{"compound": "reaction Rh(hfac)* → Rh(CF3C(O)CC(CF3)O)* + H* on Rh(211)", "system": "hfac: hexafluoroacetylacetonate", "method": "harmonic transition-state theory on RPBE//rev-vdW-DF2", "log10 of the forward rate constant in s⁻¹ at 200 °C": -1.9, "log10 of the forward rate constant in s⁻¹ at 300 °C": 0.7, "log10 of the forward rate constant in s⁻¹ at 400 °C": 2.5, "lg(k_rev/s⁻¹) at 300 °C, site-normalised, unit coverages": -1.2}
{"compound": "OH-terminated amorphous SiO2 (4.1 OH nm⁻²)", "system": "tricarbonyl(cycloheptatriene)molybdenum adsorbed, 1.45 nm² cell", "method": "transition-state theory on ωB97M-V//r²SCAN+rVV10", "remark": "not checked against measurements; one patch of a glass that a learned potential made; the slab has a lower form", "Arrhenius activation energy of molecular desorption at 250 °C [eV]": 1.04, "log10 of the rate coefficient for molecular desorption in s⁻¹ at 150 °C": 6.7, "log10 of the rate coefficient for molecular desorption in s⁻¹ at 250 °C": 9.1, "log10 of the rate coefficient for molecular desorption in s⁻¹ at 350 °C": 10.7, "log10 of the rate coefficient for molecular desorption in s⁻¹ at 450 °C": 11.9}
{"compound": "AlMe2Cl adsorbed on hydroxylated hexagonal La2O3(0001), with 10.0 OH per nm²", "system": "coverage 0.83 per nm², intact", "method": "r²SCAN+rVV10", "remark": "one of several forms of this termination; the surface is metastable, as it has a lower form", "E_def,surf [eV]": 0.74, "distortion energy of the adsorbate, E_dist,ads [eV]": 0.77, "interaction energy of the deformed adsorbate and surface [eV]": -4.33, "Ec^nl contribution to E_ads [eV]": -0.34}
{"compound": "otherwise H-covered Si(001)-2×1 with rebonded SB steps", "system": "reaction SiH3CH3(g) → SiH2CH3* + H* (dissociative adsorption) at two neighbouring rebonded atoms at a step's foot (bare Si and bare Si), 4.73 nm² cell", "method": "RPBE//r²SCAN+rVV10", "remark": "r2SCAN+rVV10 missed its lab check on barriers; the saddle may be that of another motion", "activation barrier from the adsorbed state [eV]": 0.01, "transition-state energy relative to the separated reactants [eV]": 0.12, "activation energy of the reverse reaction [eV]": 2.14, "overall reaction barrier, maximum energy rise from any state to a subsequent state [eV]": 0.12}
{"compound": "4H-SiC", "space_group": "P63mc", "system": "vacancy of Si next to interstitial H, 4H polytype, charge -1, C3v symmetry, local vibrational mode: the 2nd highest of 3, a bend or wag of H across its bond to C, 2-fold degenerate", "method": "r²SCAN", "remark": "the ground state's spin is unsure", "harmonic frequency ω [1/cm]": 1031, "harmonic vibrational frequency ω calculated with the smaller number of displacements used for comparing DFT functionals [1/cm]": 1033}
{"compound": "neutral Sr atom interacting with a neutral Sn atom in vacuum", "system": "lowest electronic state found, relative to the separate atoms", "method": "scalar-relativistic ωB97M-V", "remark": "not checked against measurements", "energy relative to the separated atoms at R = 0.7 Å [eV]": 963.0, "energy relative to the separated atoms at R = 0.8 Å [eV]": 581.7, "energy relative to the separated atoms at R = 0.9 Å [eV]": 360.2, "energy relative to the separated atoms at R = 1 Å [eV]": 232.3, "energy relative to the separated atoms at R = 1.1 Å [eV]": 155.1, "energy relative to the separated atoms at R = 1.2 Å [eV]": 106.0}
{"compound": "W5Si3", "space_group": "I4/mcm", "system": "substitutional O (O_W) in the off-centre configuration, the 4b W site", "method": "r²SCAN", "remark": "not checked against measurements; may not be converged with the cell's size", "E_f − E_f,min for O sites, W-rich limit bounded by zero native defect formation energy [eV]": 0.40, "E_f − E_f,min for O sites, Si-rich limit bounded by zero native defect formation energy [eV]": 0.00, "ΔEf relative to the most stable O site (midpoint chemical potentials) [eV]": 0.00}
{"compound": "SiO2 on Si(001) under 1.5% biaxial compression", "system": "O atom (bonded to 2 Si at 1.63 to 1.69 Å with an angle of 117°; 3.3 Å from the defect's centre; 0.5 Å into the Si from the interface) at a Si dangling bond (backed by three Si, a model of the Pb1 centre) (charge 0; spin moment 1 μB; 1.0 Å into the Si from the interface) in a stack", "method": "PBEsol ΔSCF on HSE06 geometries", "remark": "atoms' shifts narrowly missed their lab check; one small model of the interface; the mean of any spin-split line; includes this model's interface dipole", "O 1s binding energy shift relative to the average inside the defect-free amorphous SiO2 [eV]": -1.63}
{"compound": "α-Al2O3", "system": "carbon-on-aluminum substitution (C_{Al}), charge +1, C relaxed off the site, no free-carrier scattering, 1e20 defects/cm³", "method": "HSE06 (partly with r²SCAN force constants) + T-matrix and Boltzmann transport", "remark": "the same calculation in r2SCAN missed its lab check on dopants that give free carriers; the defect's scattering is probably a little low", "average defect scattering rate of 2 THz phonons from the force-constant difference alone [ns⁻¹]": 1.7, "average defect scattering rate of 3 THz phonons from the force-constant difference alone [ns⁻¹]": 8.4, "average defect scattering rate of 4 THz phonons from the force-constant difference alone [ns⁻¹]": 29, "average defect scattering rate of 6 THz phonons from the force-constant difference alone [ns⁻¹]": 210, "average defect scattering rate of 8 THz phonons from the force-constant difference alone [ns⁻¹]": 200, "average defect scattering rate of 12 THz phonons from the force-constant difference alone [ns⁻¹]": 220}
{"compound": "reaction Ru(C2H5)Cp(CO)* → RuCp(CO)* + C2H5* on Ru(10-11)", "method": "harmonic transition-state theory on RPBE//rev-vdW-DF2", "remark": "the barrier may be far too high, as the path may not begin at the reactant's lowest pose; the path may not begin at the reactant's pose", "lg(k_rev/s⁻¹) at 300 °C, site-normalised, unit coverages": -3.3}
{"compound": "cubic Sc2O3", "system": "sulfur-on-oxygen substitution (S_{O})", "method": "r²SCAN with HSE06 band edges", "remark": "the host's gap may be too narrow", "trap level Et − Ev (2+/0) [eV]": 1.89, "trap depth Ec − Et (2+/0) [eV]": 3.80}
{"compound": "B1-phase Al0.83Sc0.17N with La occupying 8.33% of cation sites", "system": "stress-free, one quasi-random Al36Sc8La4N48 cell", "method": "r²SCAN+rVV10", "remark": "not checked against measurements", "lattice parameter a [Å]": 4.288}
{"compound": "Mg/Ta co-substituted wurtzite AlN with cation-site fractions of 8.33% Mg and 4.17% Ta", "system": "stress-free, one quasi-random Al42Mg4Ta2N48 cell, uniform polarization reversal through the layered hexagonal structure", "method": "r²SCAN", "remark": "the same calculation in r2SCAN+rVV10 missed its lab check; real films switch at far lower fields", "intrinsic coercive field for forward switching, from the steepest slope of the energy path [MV/cm]": 24.8, "homogeneous-switching coercive field from the path's steepest slope, backward [MV/cm]": 25.3}
{"compound": "*H2O + *I → *HI + *OH on the mixed Al/Ir-terminated IrAl(110) surface", "method": "harmonic transition-state theory on RPBE//rev-vdW-DF2", "remark": "the saddle is mainly another motion than the bond's breaking", "log10 of the forward reaction rate per site in s⁻¹ at unit coverages and 200 °C": -1.6, "log10 of the forward reaction rate per site in s⁻¹ at unit coverages and 300 °C": 0.8, "log10 of the forward reaction rate per site in s⁻¹ at unit coverages and 400 °C": 2.5, "lg(k_rev/s⁻¹) at 300 °C, site-normalised, unit coverages": 12.1}
{"compound": "amorphous In-Ga-Zn-O (In:Ga:Zn = 2:3:1)", "system": "O atom (bonded to 3 Ga; 2.87 Å from the defect) at interstitial H (charge +1; as a hydroxyl; nearest metals Ga at 2.6 Å, In at 2.6 Å, Ga at 2.7 Å, In at 2.8 Å and In at 3.0 Å)", "method": "LAK on r²SCAN geometries", "remark": "such values missed their lab check; a learned potential made the glass", "C_Q (e²qQ/h) of ¹⁷O [MHz]": 4.43}
{"compound": "amorphous In-Zn oxide (In:Zn = 1:1)", "system": "O atom (neighbours Zn at 1.97 Å (which has 4 O), Zn at 1.99 Å (5 O), In at 2.21 Å (6 O), In at 2.29 Å (6 O); 2.65 Å from the defect) at interstitial H (charge 0; as H on metal; nearest metals Zn at 1.8 Å, Zn at 1.8 Å, Zn at 2.9 Å, Zn at 3.1 Å and In at 3.6 Å)", "method": "HSE06 on r²SCAN geometries", "remark": "a learned potential made the glass; this form is never the stable one in HSE06", "local s spin magnetization inside the PAW sphere [electrons]": 0.002, "p contribution to the atom's net spin in its projector augmented-wave (PAW) sphere [electrons]": 0.063}
{"compound": "amorphous In-Ga-Zn-O (In:Ga:Zn = 1:1:2)", "system": "Ga atom (with a share of the trapped electrons; neighbours O at 1.91, 1.91 and 2.02 Å; nearest metal In at 2.86 Å; 1.4 Å from the defect) at an O vacancy (charge 0; the missing O was bonded to 1 In, 1 Ga and 1 Zn; nearest metals Ga at 1.4 Å, In at 1.8 Å, Zn at 2.4 Å, Zn at 3.2 Å and Zn at 3.3 Å)", "method": "r²SCAN", "remark": "not checked against measurements; a learned potential made the glass; with the core hole its sign may differ", "Ga 1s XPS binding energy shift (initial-state approximation) referenced to the mean of all Ga sites in the defect-free film [eV]": 0.24, "Ga 1s binding energy shift in the initial-state approximation, relative to the same atom without the defect [eV]": 0.42}
{"compound": "bilayer of a-SiO2 on top of a-InGaZnO4", "system": "Zn atom (bonded to 4 O at 1.94 to 2.00 Å; 4.1 Å from the defect's centre; 3.1 Å into the amorphous InGaZnO4 from the interface) at a Ga vacancy with added H (charge -2; 2.9 Å into the amorphous InGaZnO4 from the interface) in a stack", "method": "r²SCAN ΔSCF on HSE06 geometries", "remark": "atoms' shifts narrowly missed their lab check; one small model of the interface; includes a wider rearrangement of the stack", "change in the same atom's Zn 2p binding energy on introducing the defect [eV]": -0.86}
{"compound": "the reaction CH3NCH* → CH3N* + CH* on Si-terminated C54-TiSi2(111)", "method": "RPBE//rev-vdW-DF2", "remark": "not checked against measurements", "reaction energy for separately adsorbed reactants and products [eV]": -0.29}
{"compound": "Sb-doped InGaZnO4 (R3m, 11.1% of Ga sites substituted, 1.4×10²¹ cm⁻³)", "system": "crystal with Ga and Zn in separate layers, periodic array of neutral dopants, at the undoped r2SCAN lattice, no spin-orbit coupling", "method": "r²SCAN", "remark": "not checked against measurements", "energy shift of the top of the valence band on doping, with the cores of the host atoms lined up [eV]": 0.000, "VBM spectral weight [%]": 97, "projection of the VBM state onto Sb [%]": 0.1}
{"compound": "amorphous InGaZnO4 cooled from the melt at 3 K/ps", "system": "O atom (bonded to 2 In and 1 Zn; 2.64 Å from the defect) at interstitial H (charge -1; as H on metal; nearest metals Ga at 1.6 Å, Zn at 2.0 Å, Ga at 2.7 Å, Ga at 2.8 Å and Zn at 3.0 Å)", "method": "LAK on r²SCAN geometries", "remark": "such values missed their lab check; a learned potential made the glass; usually not the lowest form at this charge", "C_Q (e²qQ/h) of ¹⁷O [MHz]": 4.06}
{"compound": "dissociation of adsorbed Al(CH3O)(CH3) into adsorbed Al(CH3) and CH3O on the Al-terminated Al3Ta(110) surface", "method": "harmonic transition-state theory on rev-vdW-DF2", "remark": "this method missed its lab check on barriers", "log10 of the forward rate constant in s⁻¹ at 200 °C": 4.1, "log10 of the forward rate constant in s⁻¹ at 300 °C": 5.5, "log10 of the forward rate constant in s⁻¹ at 400 °C": 6.5, "lg(k_rev/s⁻¹) at 300 °C, site-normalised, unit coverages": 10.6}
{"compound": "Sc- and F-doped o-HfO2 (Pca2₁), Sc on 6.25% of cation sites and F on 3.12% of anion sites", "system": "stress-free, one quasi-random Hf30Sc2O62F2 cell, uniform polarization reversal with oxygen crossing the cation planes, through Pbcm", "method": "HSE06 on r²SCAN+rVV10 geometries", "theoretical VBM–CBM gap (at the transition state) [eV]": 5.85}
{"compound": "an extra Ru atom in fluorosilicate glass (SiOF) with 7% F", "system": "mean over cells' lowest sites", "method": "HSE06 on r²SCAN geometries", "remark": "not checked against measurements; the glass is a bond-switching model; inside a band", "trap level Et − Ev (3+/2+) [eV]": -0.64}